DFT results

* titanium silicide Ti₅Si₃ (space group P6₃/mcm), Ta solute, element-rich limits at μ_i = μ_i(pure element) or where a vacancy formation energy reaches zero, other compounds neglected: optB86b-vdW on r²SCAN geometries (remark: the same calculation in r2SCAN missed its lab check) equilibrium activation energy of diffusion by Ti vacancies, from its most stable site (Ti-rich) 5.85 eV, equilibrium activation energy of diffusion by Ti vacancies, from its most stable site (Si-rich) 4.61 eV
* titanium nitride Ti₂N (space group P4₂/mnm), Mo solute, element-rich limits at μ_i = μ_i(pure element) or where a vacancy formation energy reaches zero, other compounds neglected: optB86b-vdW on r²SCAN geometries (remark: the same calculation in r2SCAN missed its lab check) equilibrium activation energy of diffusion by Ti vacancies, from its most stable site (Ti-rich) 6.82 eV, equilibrium activation energy of diffusion by Ti vacancies, from its most stable site (N-rich) 4.65 eV
* TiB2 (space group P6/mmm), dissolved Si, rich limits set by the pure elements or spontaneous vacancies, ignoring other compounds: RPBE on r²SCAN geometries (remark: the same calculation in r2SCAN missed its lab check; may not be converged with the cell's size; this route is in doubt) equilibrium activation energy of diffusion by Ti vacancies, from its most stable site (Ti-rich) 13.23 eV, equilibrium activation energy of diffusion by Ti vacancies, from its most stable site (B-rich) 5.70 eV